## Fe2Ni9Rh (P4/mmm)
r2SCAN results
magnetisation: 1.24 T
spin polarisation at Fermi level: -67 %